Simulation summary

the BaSrSiO4(0 0 1) surface (space group Pnma) was studied in DFT (r2SCAN), where its E_vac − E_VBM equals 4.47 eV.
the 2H-VTe2(0001) surface was studied in r2SCAN+rVV10, where its E_vac − E_VBM equals 5.34 eV.
The (110) surface of chalcopyrite ZnGeP2 (space group I-42d) was studied in r2SCAN+rVV10, where its E_vac − E_VBM equals 5.56 eV.
Within DFT (r2SCAN), the Na2ZnSe2(0 1 0) surface (space group Ibam) is found to have an E_vac − E_VBM of 4.95 eV.
Within DFT (r2SCAN), the Cu2V2O7(1 1 0) surface (space group Fdd2) is found to have an E_vac − E_VBM of 7.60 eV.
the chalcopyrite BeCN2(1 0 0) surface (space group I-42d) was studied in r2SCAN+rVV10, where its E_vac − E_VBM equals 6.15 eV.
the B5C2N5(0 0 1) surface (space group P-1) was studied in DFT (r2SCAN), where its E_vac − E_VBM equals 4.72 eV.
the BeNiAl3BO8(1 0 0) surface (space group Pmc21) was studied in r2SCAN+U, where its E_vac − E_VBM equals 6.13 eV.
the Th3HfO8(1 1 1) surface (space group Pm-3m) was studied in DFT (r2SCAN), where its E_vac − E_VBM equals 6.02 eV.
Within DFT (r2SCAN), the B1 CaO(1 0 0) surface is found to have an E_vac − E_VBM of 4.25 eV.
Within DFT (r2SCAN), the LiHf2O4F(0 0 1) surface (space group Cmcm) is found to have an E_vac − E_VBM of 6.89 eV.
the GeSi2C3(0 1 0) surface (space group Cmc21) was studied in r2SCAN+rVV10, where its E_vac − E_VBM equals 5.59 eV.
The (11-1) surface of YBiO4 (space group P2/c) was studied in DFT (r2SCAN), where its E_vac − E_VBM equals 7.08 eV.
the NaTeO3F(0 1 1) surface (space group P21/c) was studied in r2SCAN+rVV10, where its E_vac − E_VBM equals 7.26 eV.
the Ba4TiBi4(1 0 0) surface (space group C2/c) was studied in r2SCAN+rVV10, where its E_vac − E_VBM equals 3.23 eV.
Within DFT (r2SCAN), the (110) surface of PbIn2O5 (space group Cmcm) is found to have an E_vac − E_VBM of 6.64 eV.